We ran PET-OMat-S (machine-learned potential) on a Ta_Ti center in Pt7Ti (C2/m, No. 12) (1 in 4) and found that its ΔE_sub is 0.44 eV. When HfZrPt2GaBi (I-4) is calculated with TASK, the calculated energy gap is 1.20 eV. When CsH5KN (Cm, No. 8) is calculated with PBEsol (remark: doubtful), the reciprocal of the direction-averaged inverse hole effective mass is 6.532 m_0. We ran HSE06 on a Zn_Ga center in Ga2MnO8Sb (Cmmm, No. 65) (1 in 4) and found that its net spin magnetic moment per cell is 3 Bohr magnetons and its maximum local spin moment is 2.919 Bohr magnetons. When the (010) surface of Hf2Se3 (C2/c) (11.1 Å film) is calculated with r2SCAN, the γ_surf is 0.63 J/m^2. We ran r2SCAN on a (001) slab of Li2O (P42/mnm, No. 136) (4.6 Å film) and found that its electron affinity is 1.78 eV. When a (010) slab of Cd2Se3Zn (Imm2, No. 44) (12.6 Å film) is calculated with HSE12, the electron affinity is 3.94 eV. When a (10-10) slab of AgCrTe2 (R-3m, No. 166) (4.5 Å film) is calculated with HSE06, the vacuum work function is 5.13 eV. When a Hg_Al center in Al2HfNb2 (P4/mbm, No. 127) (1 in 12) is calculated with HISS, the DOS near EF (about ±0.4 eV) is 0.496 states/eV per atom. When a Zn_Cu center (8-fold site) in Cu3Sr5 (Fmmm, No. 69) (1 in 12) is calculated with WC, the DOS near EF (about ±0.4 eV) is 0.685 states/eV per atom. When a neutral Ge vacancy in Si4C3Ge (Pmn21) (32-atom cell) is calculated with HSE12s, the DOS near EF (about ±0.4 eV) is 0.096 states/eV per atom. When Mo2Ti (P-3m1, No. 164) is calculated with PBEsol, the second-order elastic constant C13 is 179.9 GPa, the second-order elastic constant C33 is 281.1 GPa, the second-order elastic constant C44 is 86.84 GPa, the VRH Poisson's ratio is 0.348, the polycrystalline longitudinal sound velocity is 6.030 km s⁻¹ and the transverse elastic wave velocity in the polycrystal is 2.913 km s⁻¹. When Bi substituting for Ge (site 2 of 3) in Ca2Pt3PdGe4 (C222) (1 in 12) is calculated with rev-vdW-DF2 (remark: doubtful: it includes the strain energy of another functional's geometry), the ΔE_sub is 1.23 eV. When a (010) slab of La2O6ScY (P21/c, No. 14) (11.8 Å film) is calculated with r2SCAN, the ionisation energy is 5.58 eV. We ran r2SCAN on a neutral In-on-Ag antisite in AgInGa2 (P4/mmm) (32-atom cell) and found that its DOS near EF (about ±0.4 eV) is 0.347 states/eV per atom. When a (100)-oriented film of Co2PtRh (about 7 Å thick, with Ni for the outermost Co) is calculated with r2SCAN, the magnetic moment is 1.06 μB/atom. When TiNbCo6 (P-6m2) is calculated with rev-vdW-DF2 (remark: doubtful: the average over energy may be far from the value at the Fermi level itself, and can even change the other way), the DOS near EF (about ±0.4 eV) is 1.266 states/eV per atom. When a neutral Co_Sr center in melilite CoGe2O7Sr2 (48-atom cell) is calculated with r2SCAN, the net spin magnetic moment per cell is 15 Bohr magnetons and the maximum local spin moment is 2.582 Bohr magnetons. We ran PBEsol on a Te_Sb center in ordered In0.5Al0.5P0.75Sb0.25 (R3m, No. 160) (1 in 4) and found that its ΔE_sub is -0.07 eV. When ordered CrFe2Al0.5Ga0.5 (P-4m2, No. 115) is calculated with optPBE-vdW (remark: doubtful), the mean atomic volume is 12.2 Å3/atom. When a neutral V_Sb center in half-Heusler MnNiSb (24-atom cell, from the pure elements) is calculated with PBEsol, the E_f is 4.21 eV. When C2N2NiSe2 (C2/m, No. 12) is calculated with r2SCAN+rVV10, the mean atomic volume is 17.2 Å3/atom. We ran r2SCAN on Sc substituting for Mg in wolframite-type MgWO4 (P2/c) (1 in 4) and found that its lattice constant a is 4.718 Å, its lattice constant b is 5.670 Å, its unit-cell parameter c is 4.978 Å, its average of the 6 shortest interatomic distances from the doping site is 2.110 Å and its relative change in volume per atom is 1.516 %. When the (10-10) surface of YRh4Ga2Al (R-3m) (3.7 Å film) is calculated with HSE12s, the vacuum work function is 3.97 eV.